We ran SevenNet-0 (machine-learned potential) on the (100) surface of GeSiO4 (C2/m) (4.4 Å film) and found that its surface energy per unit area is 1.60 J/m2. When the w-boron nitride(11-20) surface (12.8 Å slab) is calculated with RPBE (remark: doubtful: it includes the strain energy of another functional's geometry), the surface energy per unit area is 2.24 J/m2. We ran LDA on the ordered Zr<sub>0.5</sub>Hf<sub>0.5</sub>N(110) surface (No. 123) (11.3 Å slab) (remark: doubtful: it includes the strain energy of another functional's geometry) and found that its surface energy per unit area is 1.95 J/m2. We ran GGA-PBEsol on the ordered Mg<sub>0.75</sub>Zn<sub>0.25</sub>O(11-20) surface (No. 166) (7.5 Å slab) and found that its surface energy per unit area is 2.15 J/m2. When the MoOS(100) surface (No. 65) (6.9 Å slab) is calculated with MACE-MPA-0 (machine-learned potential), the surface energy per unit area is -0.23 J/m2. We ran GGA-PBEsol on the (010) surface of Au<sub>2</sub>O<sub>3</sub> (gold(III) oxide) (No. 43) (6.5 Å slab) (remark: doubtful: it includes the strain energy of another functional's geometry) and found that its surface energy per unit area is 1.52 J/m2. When the (100) surface of LuNi2Ge2 (I4/mmm) (8.1 Å film) is calculated with GGA-PBE, the surface energy per unit area is 1.44 J/m2. We ran r²SCAN on the (110) surface of RuFe2Ni (P4/mmm) (8.4 Å film) (remark: doubtful: it includes the strain energy of another functional's geometry) and found that its surface energy per unit area is 2.21 J/m2. We ran r²SCAN on the (11-20) surface of Zn5SeTe4 (R3m) (6.4 Å film) and found that its surface energy per unit area is 0.34 J/m2. When the (11-20) surface of MgSnN2 (R3m) (5.1 Å film) is calculated with LDA, the surface energy per unit area is 1.66 J/m2. We ran GGA-PBE on a (100) slab of tetragonal CeCo2Si2 (cerium cobalt silicide) (#139) (3.9 Å thick film) (remark: doubtful: it includes the strain energy of another functional's geometry) and found that its surface energy per unit area is 1.80 J/m2. We ran GGA-PBEsol on the rock-salt scandium nitride(001) surface (No. 225) (6.8 Å slab) (remark: doubtful: it includes the strain energy of another functional's geometry) and found that its surface energy per unit area is 1.39 J/m2. When the (001) surface of ScAlO<sub>3</sub> (scandium aluminate) (No. 12) (6.4 Å slab) is calculated with GGA-PBE, the surface energy per unit area is 0.85 J/m2. When the α-chromium(001) surface (5.6 Å slab) is calculated with MACE-MPA-0 (machine-learned potential), the surface energy per unit area is 3.40 J/m2. Experimentally, Cr (bcc, Im-3m) has a mean surface energy of 2.2 J/m². We ran PW91 on the Sn<sub>2</sub>GeSeTe<sub>2</sub>(11-20) surface (No. 156) (8.5 Å slab) (remark: doubtful: it includes the strain energy of another functional's geometry) and found that its surface energy per unit area is 0.21 J/m2. When the ZrMoN<sub>2</sub>(11-20) surface (No. 187) (8.9 Å slab) is calculated with PET-OMat-S (machine-learned potential), the surface energy per unit area is 1.11 J/m2.